Computed values

## gas-phase ligand exchange Rh(acac)(cod) + AlH3 → RhH(cod) + AlH2(acac), acac: acetylacetonate, cod: 1,5-cyclooctadiene
ωB97X-D3(BJ) results
entropy change of the reaction at 298 K and 1 bar: 35.7 J/(mol K)
ΔZPE of reaction: 6.7 kJ/mol

## an adlayer of atomic C on Ru(10-15), 1.35 nm² cell
rev-vdW-DF2 results
Φ(θ = 0.7 nm⁻²): 4.93 eV
adsorbate Bader charge, averaged over the adlayer, at 0.7 adsorbates/nm²: -0.73 e
Φ(θ = 3.0 nm⁻²): 5.21 eV
adsorbate Bader charge, averaged over the adlayer, at 3.0 adsorbates/nm²: -0.71 e

## Cu2O(100) with 5.6 bridging OH/nm² (model of native copper oxide), ethanol adsorbed, supercell area of 1.43 nm²
HSE06-D3(BJ)//r²SCAN+rVV10 results
remark: not checked against measurements
energy of molecular adsorption, with negative values meaning bound: -0.74 eV

## H-Si(110) surface, reaction CH3(g) + H* → CH4(g) (abstraction by a radical) at a surface Si atom, simulation cell of area 1.25 nm²
transition-state theory on HSE06-D3(BJ)//r²SCAN+rVV10 with a ωB97M-V cluster correction results
remark: r2SCAN+rVV10 missed its lab check on barriers
log10(r/s⁻¹) per free site from the gas at 1 Torr and 400 °C: 3.3
log10(r/s⁻¹) per free site from the gas at 1 Torr and 600 °C: 3.6
log10(r/s⁻¹) per free site from the gas at 1 Torr and 800 °C: 3.8
log10(r/s⁻¹) per free site from the gas at 1 Torr and 1000 °C: 4.0

## gaseous RuOCl4, name: tetrachlorooxoruthenium
ωB97M-V//ωB97X-D3(BJ) results
remark: not checked against measurements; unsure, as CCSD(T) disagrees
vertical electron affinity EA_v: 4.04 eV
anion VDE: 5.14 eV

## a-In–Ga–Zn–O with cation ratio In:Ga:Zn = 3:1:1, In atom (bonded to 5 O; 3.83 Å from the defect) at an O vacancy (charge +2; the missing O was bonded to 2 In and 2 Zn; nearest metals In at 2.2 Å, In at 2.3 Å, Zn at 2.4 Å, Zn at 2.8 Å and Zn at 3.0 Å)
r²SCAN results
remark: such values missed their lab check, which had only other elements; a learned potential made the glass
¹¹⁵In nuclear quadrupole coupling constant (C_Q): 266 MHz
EFG tensor asymmetry: 0.65

## aluminium (No. 225), Al-site Pt at the (111) ISF
RPBE on rescaled r²SCAN geometries (VASP) results
remark: not checked against measurements
ΔE_seg (site adjacent to the fault plane, nearest position, negative = segregation favored): 0.054 eV
E_seg at the most stable site near the fault, negative for binding: -0.064 eV

## bare GaN(10-10) surface, C atom (in CH3; bonded to 3 H, and to Ga of the surface) of reacted InMe3 (split into CH3In (on Ga and N), CH3 (on N) and CH3 (on Ga)), surface coverage 1.01 nm⁻²
HSE06 ΔSCF on r²SCAN+rVV10 geometries results
remark: not checked against measurements; other products may be lower
C 1s BE shift relative to C coordinated to 3 H and one In in trimethylindium (TMI) vapor: -1.18 eV

## gaseous Se(vinyl)2, name: divinylselenium
ωB97X-D3(BJ) results
distance from central Se to ligand C: 1.894 Å
C–Se–C angle: 99 °

## polar orthorhombic hafnium(IV) oxide (No. 29), interstitial bromine atom (Br(i)), lowest-energy structure on the migration pathway
GGA-PBEsol results
remark: a rival form or path lies close; not checked against measurements
relaxation volume at charge +1, Fermi level at the top of the valence band: 17.9 Å³
relaxation volume (charge state +1, electron reservoir at the CBM): 19.8 Å³

## am-Al2O3 with a surface OH concentration of 7.2 per nm², surface O atom (bonded to H and Al, and to Al of the adsorbate; 0.1 Å below the adsorbate-free surface's top heavy atom) beside intact adsorbed AlMe2Cl, surface coverage 0.90 nm⁻²
r²SCAN ΔSCF on r²SCAN+rVV10 geometries results
remark: its lab check passed, but had no case like this; one small patch, and a learned potential made the glass; the surface is metastable, as it has a lower form; a bond of the surface opens
O 1s core ionization energy (relative to the vacuum level of the surface with no adsorbate, calibrated using one experimental peak): 538.12 eV
XPS chemical shift of O 1s from the substrate component: 2.09 eV
initial-state contribution to the substrate-referenced oxygen 1s binding-energy shift: 1.19 eV
final-state component of the O 1s CLS (referenced to the substrate line): 0.90 eV

## reaction 2 NH2* → NH3* + NH* on Mo/N-terminated β-Mo2N(001)
harmonic transition-state theory on optB88-vdW//rev-vdW-DF2 results
remark: the same calculation in rev-vdW-DF2 missed its lab check on barriers; the barrier may be too low, as DFT didn't follow the whole path
log10 of the site-normalized forward rate constant in s⁻¹ at unit coverages, 200 °C: 6.6
log10 of the site-normalized forward rate constant in s⁻¹ at unit coverages, 300 °C: 7.8
log10 of the site-normalized forward rate constant in s⁻¹ at unit coverages, 400 °C: 8.5

## the aqueous cleavage of the Si-O bond of Si(OH)2F-OSi(OH)3 (a cluster model of SiO2) by OH⁻, 4 further explicit waters, etchant at 1 mol/L, associative path
PBE0-D3(BJ)/SMD//B3LYP-D4 results
remark: this method missed its lab check
activation free energy at 25 °C (largest rise from the reactants or any earlier minimum): 42.0 kJ/mol
common logarithm of the transition-state theory (TST) rate per bond per second in 1 molar etchant at 25 °C: 5.4

## SiF4/wz-ZnO(10-10), hydroxylated (terminal OH: 3.0 nm⁻², bridging OH: 3.0 nm⁻², H2O: 3.0 nm⁻²), coverage 0.75 × 10¹⁴ cm⁻², molecular state
r²SCAN+rVV10 results
length of the shortest adsorbate-to-surface Si-O bond: 1.75 Å
shortest O-H···F hydrogen bond length, from surface H to acceptor F: 1.77 Å
largest change in d(Si–F) from the free to the adsorbed molecule: 0.096 Å

## cubic diamond (carbon), fluorine on a lattice site (F(C)), defect density 1e20 cm-3, -1 charge state, 2 unpaired spins, electron-phonon scattering not included
r²SCAN + T-matrix and Boltzmann transport results
remark: this method missed its lab check on dopants that give free carriers; leaves out scattering by the defect's spin or reorientation
lattice thermal conductivity at 300 K with defect scattering from the mass difference only: 1620 W/(m·K)
lattice thermal conductivity κL at 300 K including only the force-constant perturbation of the defect: 636 W/(m·K)

## Ni3Si (Pm-3m), antiphase boundary on (111), with a shift of 1/2[1-10]
r²SCAN results
remark: this method missed its lab check
fault energy per unit area: 543 mJ/m²